Computed values

Q: What does r2SCAN give for the (10-11) surface of Nb6Zn7 in R-3m (ending in half a plane of Zn over 2 Zn)?
A: The mean in-plane tensile surface stress is 1.8 N/m.